Calculations on wurtzite AlN with 12.5% Ga and 12.5% Y on the cation sublattice (unstressed, disorder represented by a single Al36Ga6Y6N48 quasirandom cell) with r2SCAN+rVV10 yield a mean Bader charge of Al of 2.49 e, a mean Bader charge of Y of 1.96 e, a mean Bader charge of Ga of 1.63 e and a mean Bader charge of N of -2.32 e. Calculations on N_O in amorphous In-Ga oxide (In:Ga = 1:2) (O site, d(O–Ga) = 1.89, 2.10 Å and d(O–In) = 2.21, 2.24 Å in the defect-free cell, E_F = E_CBM, chemical potentials from ½N2 and ½O2) with DD-PBE0 (remark: a learned potential made the glass; not checked against measurements, and a related check on crystals missed; one site in one model) yield a formation energy (charge +1) of 5.62 eV and a formation energy (charge -1) of 3.06 eV. Calculations on CH3NCH2 on the (111) surface of iridium with detailed balance with unit sticking on optB88-vdW//rev-vdW-DF2 (remark: the same calculation in rev-vdW-DF2 missed its lab check on binding energies) yield a log10 of the desorption rate constant in s⁻¹ (200 °C) of -1.1, a log10 of the desorption rate constant in s⁻¹ (300 °C) of 2.3 and a log10 of the desorption rate constant in s⁻¹ (400 °C) of 4.6. With r²SCAN, we obtain for NbVP (Pnma) (axes b < a < c) a lattice constant a of 6.390 Å, a lattice constant b of 3.403 Å and a lattice constant c of 7.693 Å. With PBEsol on rescaled r2SCAN geometries, we obtain for a free-standing 0.63 nm thick (110) film of RhAl (Pm-3m) (3 atomic layers, with 8 Cl atoms/nm² adsorbed in an ordered layer on the top face) (remark: not checked against measurements; the adsorbed atoms are so close that they probably repel and overlap) an adsorption energy per Cl atom (against ½ Cl2, negative if bound, without zero-point energy) of -1.79 eV. With ωB97M-V//ωB97X-D3(BJ), we obtain for the gas-phase dissociation MoOBr⁻ → MoBr + O⁻ (remark: not checked against measurements; unsure, as CCSD(T) disagrees; a ground state's spin is unsure) a dissociation energy at 0 K of 6.08 eV. Calculations on an O atom (bonded to 2 In, 1 Ga and 1 Zn at 1.87 to 2.39 Å) in InGaZnO4 (amorphous, low density, 4.75 g/cm³) (pristine structure from quench run 7) with HSE06 on r2SCAN geometries (remark: such values missed their lab check; a learned potential made the glass) yield a quadrupole coupling C_Q of ¹⁷O of 4.50 MHz. Calculations on one scandium atom on an unsupported, defect-free monolayer of GaS with RPBE on r2SCAN+rVV10 geometries (remark: the same calculation in r2SCAN+rVV10 missed its lab check; the highest hop lies on one face, not in the crossing) yield an energy relative to the free atom (at the transition state for passing through) of -0.55 eV. Calculations on LiMgPdSn (F-43m) (r2SCAN structure) with r2SCAN + SOC yield a product ρλ of resistivity and mean free path (constant mean free path) of 12.2 ×10⁻¹⁶ Ω m². Calculations on the rupture of the Si–Si bond in SiH(SiH3)(OH)-SiH3 (a cluster representing silicon) by hydrolysis in aqueous medium with H3PO4 as promoter (3 additional explicit H₂O, etchant at 1 mol L⁻¹, associative reaction path) with ωB97M-V/SMD//B3LYP-D4 (remark: this method missed its lab check) yield a Gibbs energy of the reactant complex relative to the separated reactants (25 °C) of 15.6 kJ/mol, a Gibbs energy of the first transition state relative to the separated reactants (Si-O forms and H transfer, 25 °C) of 94.5 kJ/mol, a Gibbs energy of the intermediate relative to the separated reactants (adduct, 25 °C) of 94.1 kJ/mol, a Gibbs energy of the second transition state relative to the separated reactants (Si-Si breaks and 2 H transfers, 25 °C) of 105.7 kJ/mol and a Gibbs energy of the product complex relative to the separated reactants (25 °C) of -70.1 kJ/mol. Calculations on C on O's site next to Mg on Hf's site in HfZrO4 (Pc) (polar orthorhombic phase, Hf and Zr in alternate (001) planes, charge +2, on the O site with 2 Hf at 2.04 to 2.13 Å and 1 Zr at 2.17 Å, atom: Mg with 6 O at 1.91 to 2.28 Å and 1 C at 2.34 Å, part of the defect) with r2SCAN ΔSCF (remark: such values missed their lab check, which had only other elements; the frozen core may make Mg's shifts 10 to 20% too large) yield a core-level Mg 2p binding-energy shift (relative to Mg on Hf's site at charge -2) of 0.45 eV, an initial-state part of the Mg 2p shift (relative to Mg on Hf's site at charge -2) of 0.57 eV and a final-state (screening) part of the Mg 2p shift (relative to Mg on Hf's site at charge -2) of -0.12 eV. Calculations on the intermediate in the aqueous oxidation of the Ge-Si bond of GeHF2-SiH3 (a cluster model of SiGe) by peracetic acid (3 further explicit waters, etchant at 1 mol/L, multistep oxidation; at this point: with the bond whole) with ωB97M-V/SMD//B3LYP-D4 yield a Ge-Si Wiberg bond order (bond to the leaving group) of 0.88, an intrinsic atomic orbital charge on the central Ge of 1.05 e and an intrinsic atomic orbital charge on the leaving Si of 0.59 e. Calculations on the reaction RuCp2 → C10H9Ru* + H* (by C-H scission; RuCp2 = bis(cyclopentadienyl)ruthenium) at a full inhibitor layer of aniline (bound by aniline → C6H6N* + ½ H2; 1.9 per nm²) on clean (0001) surface of ruthenium (1.57 nm² surface unit cell) with r2SCAN+rVV10 (remark: not checked against measurements) yield a transition-state energy (relative to the separated reactants) of -0.51 eV, an activation barrier (from the adsorbed state) of 0.42 eV, a shift of the transition-state energy by the inhibitor (inhibited less uninhibited surface, each at its best site) of 1.57 eV and a reaction energy (from the separated reactants to the adsorbed products) of -1.33 eV. Calculations on hydrolysis of the Si–N bond in the silicon nitride cluster model Si(OH)3-NH2 by water in aqueous solution (model with 4 extra explicit waters, reacting associatively in pure water) with ωB97M-V/SMD//B3LYP-D4 (remark: this method missed its lab check) yield a Gibbs energy of the reactant complex relative to the separated reactants (25 °C) of 10.7 kJ/mol, a Gibbs energy of the first transition state relative to the separated reactants (Si-O forms and H transfer, 25 °C) of 55.7 kJ/mol, a Gibbs energy of the first intermediate relative to the separated reactants (adduct, 25 °C) of 54.8 kJ/mol, a Gibbs energy of the second intermediate relative to the separated reactants (adduct, 25 °C) of -5.9 kJ/mol, a Gibbs energy of the third transition state relative to the separated reactants (Si-N breaks, 25 °C) of 4.7 kJ/mol and a Gibbs energy of the product complex relative to the separated reactants (25 °C) of -23.0 kJ/mol. With r2SCAN + SOC, we obtain for Mo5As4 (I4/m, tetragonal) (relaxed using the r2SCAN functional) a product ρλ of resistivity and mean free path (constant mean free path, along a) of 38.7 ×10⁻¹⁶ Ω m², a product ρλ of resistivity and mean free path (constant mean free path, along c) of 9.47 ×10⁻¹⁶ Ω m² and a product ρλ of resistivity and mean free path (constant mean free path, from the conductivity's mean over directions) of 19.1 ×10⁻¹⁶ Ω m². Calculations on polar orthorhombic (Pca21) ZrO2 with Sr on 3.12% of the cation sites and compensating vacancies on 1.56% of the O sites (cell relaxed to zero stress, single Zr31SrO63 SQS, all units switched together through Pbcm, oxygen penetrating the cation planes) with LDA (remark: not checked against measurements) yield a switching barrier of 130.2 meV per formula unit, an energy of the reversed state relative to the start, with the dopants left in place of -0.1 meV per formula unit and a spontaneous polarization (half the charge switched along c) of 64.6 μC/cm². Calculations on KC8 (Fddd) (r2SCAN structure, axes a < b < c) with HSE06 + Boltzmann transport with a constant mean free path (remark: the same calculation in r2SCAN missed its lab check; so anisotropic that a polycrystal's value can lie far from the mean) yield an apparent carrier density from the size of the mean Hall coefficient at 295 K of 0.997 ×10²² cm⁻³ and a Hall mobility at 295 K per nm of mean free path of 3.07 cm²/(V s). Calculations on a free pair of neutral neon and cobalt atoms (energies in the center-of-mass system, collision at zero impact parameter, lowest state found) with scalar-relativistic CCSD(T) (remark: not checked against measurements; less sure, as one determinant describes the pair poorly) yield a distance of closest approach (at 1 eV) of 1.971 Å and a distance of closest approach (at 3 eV) of 1.603 Å. With transition-state theory on RPBE with r2SCAN+rVV10's prefactor, we obtain for a W monomer on a pseudomorphic Au monolayer supported on W(110) (remark: not checked against measurements; the adatom is metastable, as it's lower once it enters or rearranges the surface; functionals disagree on its spin; the added element's arrangement is assumed; the prefactor is assumed, and may be tenfold off; only a scale, as the barrier is under 3 kT) a rate per path of exchange with a surface atom (250 °C) of 1.1e+11 s⁻¹ and a rate per path of exchange with a surface atom (400 °C) of 2.2e+11 s⁻¹. With harmonic transition-state theory on r2SCAN+rVV10//rev-vdW-DF2, we obtain for the reaction SiBrI* → SiI* + Br* on Si/Ti-terminated C54-TiSi2(131) (axes a < b < c) (remark: the same calculation in rev-vdW-DF2 missed its lab check on barriers; a bond is so stretched that an adsorbate may be little more than its pieces; the barrier may be far too high, as the path may not begin at the reactant's lowest pose; the saddle is mainly another motion than the bond's breaking) a log10 of the forward rate constant in s⁻¹ (200 °C) of 2.1, a log10 of the forward rate constant in s⁻¹ (300 °C) of 3.9 and a log10 of the forward rate constant in s⁻¹ (400 °C) of 5.2. Calculations on the reaction O-H* + SiCl4 → O-SiCl3* + HCl on amorphous SiO2 surface bearing 4.1 OH groups per nm² (in-plane cell area 1.45 nm², pressure of the gas 10 Pa) with transition-state theory on r2SCAN+rVV10 (remark: this method missed its lab check on sticking probabilities; one patch of a glass that a learned potential made; the slab has a lower form) yield a log10 of the reverse rate constant in s⁻¹ (250 °C) of -0.5 and a log10 of the reaction probability per collision (250 °C) of -10.0. Calculations on W_1 on monolayer MoTe2 with HSE06+D3(BJ)//r2SCAN+rVV10 (remark: the same calculation in r2SCAN+rVV10 missed its lab check on metal adatoms; the adatom is metastable, as it's lower once it enters or rearranges the surface) yield an adsorption energy from the free atom (negative if bound) of -1.903 eV. Calculations on the band of the O-H stretch of weakly hydrogen-bonded OH bonded to two Al (the lower in wavenumber of 2 such; one mode per cell) at the reacting site after the step O-H* + MoOCl4 → O-MoOCl3* + HCl on hydroxylated α-Al2O3(0001), with 15.3 bridging OH per nm² (1.4 nm² cell) with r2SCAN+rVV10 (remark: the product may have lower forms) yield a mean length of the stretching bonds of 0.972 Å, a Cartesian force constant between the bond's two atoms (along the bond) of 44.0 eV/Å² and a hydrogen-bond length from H to Cl of 2.29 Å. Calculations on the jump of one matrix titanium atom into an adjacent vacant titanium site in Al2Ti (Cmmm, orthorhombic) (atomic jump of 3.92 Å, displacement (1, 0, 0) in units of the cell vectors, b longer than a) with r2SCAN + a wind-force scattering model (remark: this method missed its lab check; its sign is often wrong in transition metals) yield an electron-wind coefficient K, the wind's effective charge times the resistivity (negative if pushed along the electron flow) (current along the jump) of -167 μΩ cm. With CCSD(T)//ωB97X-D3(BJ), we obtain for gaseous PI3 (name: phosphorus triiodide) a vertical ionization energy of 8.93 eV. With harmonic transition-state theory on RPBE//rev-vdW-DF2, we obtain for CH2C(O)CHC(C)O(ads) → CH2C(O)CHCC(ads) + O(ads) on the Co(0001) surface a log10 of the forward rate constant in s⁻¹ (200 °C) of 2.3, a log10 of the forward rate constant in s⁻¹ (300 °C) of 4.3, a log10 of the forward rate constant in s⁻¹ (400 °C) of 5.6 and a log10 of the backward rate constant in s⁻¹ (300 °C, per site at unit coverages) of -2.5. Calculations on the aqueous cleavage of the Si-N bond of SiF3-NHSiH3 (a cluster model of silicon nitride) by acid hydrolysis with H3O⁺ (3 further explicit waters, etchant at 1 mol/L, associative path) with PBE0-D3(BJ)/SMD//B3LYP-D4 (remark: this method missed its lab check; a structure keeps a stray imaginary mode; probably too high, as the hydronium must stay beside the bond) yield a Gibbs energy of the second intermediate relative to the separated reactants (adduct, 25 °C) of 5.0 kJ/mol. With harmonic transition-state theory on RPBE//rev-vdW-DF2, we obtain for the reaction MoH(NH2)Cp2* + H* → Mo(NH2)Cp2* + H2* on Mo/N-terminated β-Mo2N(001) (remark: further bonds break past the saddle) a log10 of the forward rate constant in s⁻¹ (200 °C, per site at unit coverages) of 0.3, a log10 of the forward rate constant in s⁻¹ (300 °C, per site at unit coverages) of 2.7, a log10 of the forward rate constant in s⁻¹ (400 °C, per site at unit coverages) of 4.4 and a log10 of the backward rate constant in s⁻¹ (300 °C, per site at unit coverages) of 6.9. Calculations on one Au atom on a perfect, vacancy-free 1H-MoTe2 ML sheet (freestanding) (relaxed adsorption geometry) with r2SCAN+rVV10 yield a Bader charge of Au of -0.23 e, a Hirshfeld moment of Au of 0.37 μB, a net spin moment of 1 μB and a shortest Au-Te distance of 2.86 Å. With optB88-vdW//rev-vdW-DF2, we obtain for CH3_ad → CH2_ad + H_ad on Mo(110) with a pre-existing CH3 adlayer of density 5.3 nm⁻² (1.12 nm² surface supercell) (remark: not checked against measurements; the layer rearranges into a higher form than its reference, and a lower one may exist) a reaction energy (each species adsorbed separately) of -0.43 eV. Calculations on an interstitial O2 molecule in amorphous In-Ga-Zn oxide (In:Ga:Zn = 3:1:1) (at a site beside a void where it rests at charge 0 as a triplet O2 molecule, with O bonded to no metal, and O bonded to no metal) with r²SCAN (remark: a learned potential made the glass; not checked against measurements, and a related check on crystals missed; one site in one model) yield a transition level below conduction band (0/-2) of 0.17 eV, a transition level below conduction band (0/-1) of 0.39 eV and a transition level below conduction band (-1/-2) of -0.04 eV. Calculations on the BCl3···NH3 precursor complex on the gas-phase protolysis pathway to BCl2NH2 + HCl (S = 0) with r2SCAN-D4//ωB97X-D3(BJ) (remark: not checked against measurements) yield an enthalpy at 298 K relative to the separated reactants of -98.7 kJ/mol.